First-principles data

r2SCAN+rVV10 predicts that the reaction N-AlCl2* + NH2 → N-AlCl(NH2)* + Cl (ligand's substitution by a radical; following N-H* + AlCl3 → N-AlCl2* + HCl; the grafted Al is bonded to one N and two NH2 of the surface) on AlN(10-10) with NH2 and H coadsorbed on all surface Al and N sites, respectively (one per site) (simulation cell of area 0.93 nm²) (remark: charges from the smooth valence density) has a net charge on the reacting Al atom from Bader analysis of the transition state of 2.44 e, a net charge on the reacting Cl atom from Bader analysis of the transition state of -0.73 e and a net charge on the reacting N atom from Bader analysis of the transition state of -0.91 e.